First-principles data

| Compound | Space group | Case | Theory | Remark | Result |
|---|---|---|---|---|---|
| the second transition state in the aqueous cleavage of the Si-O bond of Si(OSiH3)2(OH)-OH (a cluster model of SiO2) by water | - | 3 further explicit waters, in pure water, associative path; at this point: 2 H transfers | ωB97M-V/SMD//B3LYP-D4 | - | Si(central)–O(leaving) Wiberg index 0.65; IAO partial charge of the central Si 1.86 e; intrinsic atomic orbital (IAO) charge of the departing oxygen -0.88 e |
| clean Ir(111) | - | ordered monolayer of the carboxylic acid C7H6O2 (R-COOH → RCOO* + ½ H2, R = phenyl), 4.49 molecules per nm², 2 per cell | rev-vdW-DF2 | this kind of calculation missed its lab check; such tilts were far too large | average tail tilt angle from the surface normal 13 degrees |
| HZO | No. 7 | Ti_Hf–La_Hf, an ordered alloy, in its lowest form at each charge | DD-r2SCAN | the pair may not be bound; its two charges lie on unlike sites or axes; not checked against measurements | (3-/2-) thermodynamic transition level above the valence band edge 5.60 eV; pressure coefficient of the (-2/-3) transition level relative to the valence band maximum 31 meV/GPa; pressure coefficient of the (-2/-3) transition level relative to the conduction band, as depth below the CBM -17 meV/GPa |
| Co2Si | Pnma | randomly placed Co vacancies, 12.0 per 100 lattice sites, or 18% of the Co sites, begun with parallel moments, atoms at rest, averaged over directions | LDA + Kubo-Greenwood on PBEsol geometries | may be somewhat high, as the method gives the perfect crystal a resistivity too; the host has few or slow carriers, so it may be off severalfold; any ferromagnetism of this host is weak, and may not be real; a cell changed shape, which a film might not allow | spin-resolved residual resistivity for spin aligned with the starting magnetization 340 uOhm cm; residual electrical resistivity of the down-spin subband alone (initial moments taken as spin up) 350 uOhm cm |
| m-hafnium dioxide | - | Li_i–In_Hf, charge -1, spin 1/2, about C1 symmetry, nucleus: O with 4 Hf at 2.12 to 2.28 Å, 2.14 Å from the atom with the most spin | HSE06 | this charge is never the stable one | isotropic hyperfine parameter a for ¹⁷O -0.70 MHz; anisotropic part b of the ¹⁷O hyperfine interaction (A∥ = a_iso + 2b) -6.84 MHz; electric quadrupole interaction constant eQV_zz/h of O-17 -0.51 MHz; electric field gradient asymmetry parameter 0.29; spin density integrated over the atom's Voronoi cell 0.085 electrons; site-projected net spin of p character (PAW sphere) 0.017 electrons |
| CuAu-I AlGaAs2 | - | Ce_Ga defect, an ordered alloy | HSE06 | - | r_min(Ce–As), charge state q = 0 2.79 Å; off-centre displacement of the Ce atom at charge 0 0.15 Å |
| bare TiN(100) surface | - | ordered monolayer of the carboxylic acid C7H5F9O2 (R-COOH → RCOO* + ½ H2, R = 1H,1H,2H,2H-perfluorohexyl), 3.74 molecules per nm², 2 per cell | rev-vdW-DF2 | this kind of calculation missed its lab check | d_SAM (top uncoated-surface atom to top adsorbate atom, excl. H) 10.4 Å |
| zirconium monocarbide | No. 225 | cadmium diffusing by the vacancy mechanism, on C's site, paired with a vacancy of C | r²SCAN | this method missed its lab check | diffusion activation energy at constant vacancy concentration 3.27 eV |
| NH2- and NH-covered beta-phase Si3N4(0001) (6.0 and 6.0 per nm², respectively) | - | C atom (in C5HF6O2, which has no bond to the surface; bonded to O and 2 C; one of 2 alike) of reacted hexafluoroacetylacetone (enol) (split into C5HF6O2 (with no bond to the surface) and H (on N)), coverage 0.67 per nm² | PBEsol ΔSCF on r2SCAN+rVV10 geometries | not checked against measurements; other products may be lower; less sure, as electrons probably drifted into a level that the hole pulls down | core-level C 1s binding-energy shift (relative to C bonded to O and 2 C in gaseous Hhfac, a mean over 2 such atoms) -3.40 eV |
| β-gallia | - | Ti_Ga–Li_Ga, charge +2, spin 3/2, on the Ga site with 4 O at a mean 1.84 Å and the Ga site with 6 O at a mean 2.00 Å, about Cs symmetry, nucleus: Ga with 6 O at 1.93 to 2.06 Å, 4.4 Å from the atom with the most spin, mean of 2 alike | PBEsol on HSE06 geometries | the ground state is unsure | spin density integrated over the atom's Voronoi cell -0.005 electrons |
| gaseous SO2Br2 | - | name: dibromodioxosulfur | binary-encounter-Bethe (BEB) theory on Hartree-Fock orbitals with an ωB97M-V threshold | this method missed its lab check | peak total electron-impact ionisation cross-section 11.5 Å² |
| diamond cubic Si | Fd-3m | Al on Si's site next to interstitial C, net spin 0 μB at charge +1 and 1 μB at charge 0, in a metastable form at charge +1 | HSE06 | the same atoms are lower as another defect; one charge would lose its carrier to a band | (0/1+) thermodynamic transition level above the valence band edge -0.08 eV; (0/1+) thermodynamic transition level below the conduction band edge 1.22 eV |
| purple gold | No. 225 | rhodium diffusing by the vacancy mechanism, on Al's site, paired with a vacancy of Al | optB86b-vdW on r2SCAN geometries | not checked against measurements; activation energies built on it missed their lab check | migration energy for three-dimensional diffusion 1.92 eV; energy of the highest solute–vacancy exchange transition state above the lowest-energy solute–vacancy pair 1.92 eV |
| a-GeSe2 | - | reaction Se-Se + CH3OH → Se-OCH3 + H-Se of one molecule with one Se-Se bond, at one 2.31 Å bond picked for a low product, with the attacked Se bonded to 1 Se and 1 Ge, and the leaving Se to 1 Se and 1 Ge at an angle of 108° to the bond | PBE0-D3(BJ) on r2SCAN+rVV10 geometries | not checked against measurements; a learned potential made the glass | E(pre-reaction complex) − E(empty glass) − E(free molecule) -0.47 eV |
| monoclinic ZrO2 | P21/c | F on O's site, on the O site with 3 Zr neighbours at a mean 2.09 Å, net spin 0 μB at charge +1 and 1 μB at charge 0 | HSE06 + one-dimensional multiphonon theory | from an extrapolated curve; near or past the s-wave limit, so it only shows fast capture; such values missed their lab check badly, and real capture can be far faster | electron capture cross-section σn at room temperature via direct multiphonon emission, defect charge q = +1 before capture 1.5e-13 cm²; electron capture cross-section σn at 150 K via direct multiphonon emission, defect charge q = +1 before capture 2e-13 cm²; electron capture cross-section σn at 450 K via direct multiphonon emission, defect charge q = +1 before capture 1.4e-13 cm²; direct multiphonon rate coefficient for electron capture at room temperature into the defect with initial charge q = +1 9.9e-07 cm³/s; activation energy of the electron capture cross-section near 300 K, charge state +1 0.00 eV |
| polar orthorhombic Hf0.25Zr0.75O2 (space group 29) with a cation-site Si fraction of 6.25% | - | stress-free, one quasi-random Zr23Hf7Si2O64 cell, uniform polarization reversal with oxygen crossing the cation planes, through Pbcm | PBEsol | the same calculation in r2SCAN+rVV10 missed its lab check; a more distorted form of the stress-free polar phase is lower; real films switch at far lower fields | intrinsic Ec from the steepest slope of the path (forward) 19.2 MV/cm; Ec,int from the path's maximum slope, backward direction 18.7 MV/cm |
| Al3Ni2 | No. 164 | - | PBEsol on rescaled r2SCAN geometries | - | bulk DOS at the Fermi level 0.273 states/(eV atom) |
| bare Si0.5Ge0.5(100), with buckled dimers (p(2×2)) | - | etch step (*Ge)2(*SiCl)GeCl → the surface without it + GeCl2(g) (GeCl2 leaving, with its neighbour's Cl; once the site has reacted with 1 Cl2), 1.22 nm² cell | rev-vdW-DF2//r2SCAN+rVV10 | r2SCAN+rVV10 missed its lab check on barriers; for the first to leave a perfect terrace; one random arrangement of the alloy; the products lie above the transition state; the saddle covers only part of the step; the saddle may be that of another motion | activation energy 2.27 eV; overall reaction barrier, taken as the greatest climb from any state to a later one on the energy profile including desorption 3.99 eV |
| non-crystalline In–Ga–Zn oxide with [In]:[Ga]:[Zn] = 2:1:2 | - | O atom (bonded to 3 In and 1 Zn at 1.98 to 2.24 Å), defect-free, quenched sample 6 | LAK on r2SCAN geometries | such values missed their lab check; a learned potential made the glass | C_Q(¹⁷O) 1.34 MHz |
| amorphous ternary oxide containing gallium and zinc in a mole ratio of 1 to 5 | - | O atom (bonded to 1 Ga and 2 Zn; 2.86 Å from the defect) at an O vacancy holding two H (charge +2; as one H on metal and a hydroxyl; the missing O was bonded to 4 Zn; nearest metals Zn at 1.9 Å, Zn at 1.9 Å, Zn at 2.3 Å, Zn at 2.9 Å and Zn at 3.1 Å) | LAK on r2SCAN geometries | such values missed their lab check; a learned potential made the glass | C_Q(¹⁷O) 3.43 MHz |
| vacant O site near the junction of Al2O3 with the (001) surface of Ge | - | 6.0 Å into the amorphous Al2O3 from interface 2, the lower (001) face of Ge against Al2O3, at a site bonded to 3 Al, Fermi level at the VBM of Ge, against O2 molecules | r²SCAN | one site in one model; not checked against measurements | formation energy for a defect charge of 0 6.87 eV |
| zirconium mononitride | No. 225 | freestanding 0.45-nm-diameter nanowire oriented along the [100] direction, 6 atoms per repeat, as Zr3N3 | r²SCAN | magnetic here, unlike the bulk, perhaps spuriously; another spin state competes | density of states at the Fermi level 0.577 states/(eV atom) |
| reaction AlH3(N(CH3)3)* → AlH3* + N(CH3)3* on Al-terminated Al3Ti(110) precovered with 3.6 N(CH3)2 per nm² | - | 1.4 nm² cell | rev-vdW-DF2 | this method missed its lab check on clean surfaces' barriers; getting through the layer probably has a higher barrier; no saddle, as the path falls straight to the products; the top lies below the separated reactants or products | E_max(proposed path) − E(gas-phase reactant) -0.60 eV |
| NbSi2 | P6222 | dissolved Re, rich limits set by the pure elements or spontaneous vacancies, ignoring other compounds | optB86b-vdW on r2SCAN geometries | not checked against measurements | equilibrium Ea for interstitial diffusion from the ground-state site, Nb-rich 4.29 eV; equilibrium Ea for interstitial diffusion from the ground-state site, Si-rich 5.89 eV |